Simulation summary

compound; space group; system; functional; remark; result
single Ru adatom at an A step (with a square microfacet), with Ni in every third site of its edge, of Ru(0001); -; -; transition-state theory on PBEsol; "the same calculation in r2SCAN+rVV10 missed its lab check on barriers; functionals disagree on its spin; the added element's arrangement is assumed"; "jump rate per path over the step edge to the lower terrace at 25 °C 0.00014 s⁻¹; jump rate per path over the step edge to the lower terrace at 100 °C 0.27 s⁻¹; jump rate per path over the step edge to the lower terrace at 250 °C 1500 s⁻¹; jump rate per path over the step edge to the lower terrace at 400 °C 170000 s⁻¹"
a 5-atom Mn cluster on bare β-Mo2N(001); -; unreacted with the surface; r²SCAN+rVV10; "this method missed its lab check; rests on an intact structure that is metastable against reacting with the surface; the slab's magnetism may be an artefact"; total energy difference, heaped or upright configuration minus flat-lying configuration 0.68 eV
Ga vacancy with added 3 H near the interface of amorphous Al2O3 on amorphous InGaZnO4; -; in the amorphous InGaZnO4, 2.2 Å away from interface 1; HSE; "one site in one model; the passivant doesn't stay bonded at the defect; the defect moves or rebonds away from this site; its depth differs with its charge"; spin-only total magnetic moment of the supercell, charge state 0 0.00 Bohr magnetons
free-standing (101) slab of tetragonal (P42/nmc) ZrO2 with 6 cation layers; -; indexed on a 3.6 × 3.6 × 5.2 Å cell, with 2 H2O taken up on each face, doped with 2 N for O and 1 O vacancy per 45 Å² cell, dopants in the middle layers; r²SCAN+rVV10; not checked against measurements; mean per-bond change in bond vector at large distances from the dopants 0.07 Å
adsorbate-free cubic-phase TaN(100) with structural distortion; -; C atom (bonded to 3 H and Al, and to Ta of the surface) of intact adsorbed AlMe2(OiPr), adsorbed at a surface density of 0.65 × 10¹⁴ per cm²; r²SCAN ΔSCF on r²SCAN+rVV10 geometries; "its lab check passed, but had no case like this; the thin slab distorts; the surface is metastable, as it has a lower form; the slab is probably too thin, so it may be 0.4 eV off"; BE(C 1s) relative to the Fermi edge with single-line experimental calibration 284.66 eV
Si0.5Ge0.5(100)-(2×1):H, one H per dimer atom, with an added O areal density of 0.8 nm⁻²; -; recoil ejection of SiHO from the surface, kick along the outward normal to the group SiHO as a whole with ligands that it shared with its neighbours, which has 1 Si-Si, 1 Si-Ge and 1 O-Si bonds to the surface and whose Si lies 1.38 Å below the highest atom, 1.22 nm² cell at 0 K; PBEsol on r²SCAN geometries; not checked against measurements; energy cost of removing a neutral SiHO group with both fragment and surface held rigid 7.24 eV
tetragonal Si2W; I4/mmm; gallium interstitial defect (Ga_i); RPBE on r²SCAN geometries; "not checked against measurements; may not be converged with the cell's size; a lower, disordered structure isn't counted; it pushes an atom of Si off its site"; dissolution energy of Ga, referenced to bulk Ga 6.22 eV
aqueous-phase scission of the silicon–oxygen bond in SiF3-OSi(OH)3 (a molecular model for SiO2) by H3PO4; -; no further explicit waters, etchant at 1 mol/L, associative path; LC-ωPBE-D3(BJ)/SMD//B3LYP-D4; "this method missed its lab check; in ωB97M-V/SMD it lies below a neighboring minimum, so is no barrier from that side"; TS2 free energy referenced to the free reactants (H-transfer step, T = 25 °C) 38.5 kJ/mol
cubic NiSi2; Fm-3m; manganese-for-nickel substitution (Mn_Ni); RPBE on r²SCAN geometries; not checked against measurements; Mn impurity formation energy, referenced to bulk Mn and bulk Ni -0.21 eV
Mg transport along the Σ5 (001) twist grain boundary in fcc Al; -; -; RPBE; the same calculation in r2SCAN missed its lab check; "activation energy for diffusion along [310] (including any defect formation energy) 0.85 eV; activation energy for diffusion along [-130] (including any defect formation energy) 0.88 eV; activation energy in the easiest direction minus the bulk value -0.33 eV; Qgb − Qv + E_seg (minimum over directions, E_seg < 0 for segregation) -0.55 eV"
ordered Hf0.5Zr0.5O2; P-1; gold interstitial defect (Au_i), chemically ordered alloy; r²SCAN with HSE06 band edges; "a lower state may be missing; the carriers may be the host's own; an unsure finite-size correction"; "zero-phonon energy for electron capture at a centre of charge +3 3.24 eV; relaxation energy E_rel (electron capture, initial charge +3) 1.22 eV; mean phonon energy ħω for electron capture at q = +3 73 meV; lower-bound Huang-Rhys factor for capture of an electron by the defect with charge +3 16.7; classical barrier for electron capture by multiphonon emission at a center of charge +3 0.83 eV; emission FWHM at 300 K for electron capture in charge state +3 0.75 eV"
amorphous ternary oxide containing gallium and zinc in a mole ratio of 2 to 1; -; Ga atom (bonded to 4 O at 1.80 to 1.89 Å), defect-free, melt-quenched sample 6; HSE06 on r²SCAN geometries; "such values missed their lab check; a learned potential made the glass"; ⁷¹Ga quadrupole coupling constant (C_Q) 22.9 MHz
amorphous SiO2 with 4.1 OH/nm²; -; band of the Si-O stretch of OH bonded to Mo and Si (one mode per cell) at the reacting site before the step O-H* + O-MoCl4* → (O)2MoCl3* + HCl (earlier: MoCl5 binds at O-H and loses Cl as HCl), 1.5 nm² supercell; r²SCAN+rVV10; "such values missed their lab check in r2SCAN+rVV10; one small patch, and a learned potential made the glass; less sure, as it couples to atoms that were held"; harmonic normal-mode frequency 833 cm^-1
Aurivillius-phase Bi2O9SrTa2; Cmc2_1; chromium interstitial defect (Cr_i); r²SCAN with HSE06 band edges; "a lower state may be missing; less sure for a partly filled d or f shell; the host's gap is unsure"; "charge-state transition level (4+/5+) referenced to the VBM 1.84 eV; charge-state transition level (4+/5+) under the CBM 1.92 eV; charge-state transition level (+/2+) referenced to the VBM 3.15 eV; charge-state transition level (+/2+) under the CBM 0.61 eV"
α-Al2O3; R-3c; yttrium-gallium pair (Y_Al–Ga_Al), charge -2, atom: Y with 6 O at 2.15 to 2.21 Å and 1 Ga at 2.60 Å, part of the defect; r²SCAN; -; ground-state Bader charge of Y 2.05 e
Co(0001) clean surface; -; reaction AlMe2(OiPr) → AlMe(OiPr)* + Me* (dissociative adsorption), surface cell area 0.84 nm²; r²SCAN+rVV10; "this method missed its lab check on barriers; a higher saddle may lie on the way; the saddle covers only a later part of the step"; "Ea (relative to the path's starting point) 0.00 eV; saddle-point energy relative to the separated reactants -2.01 eV"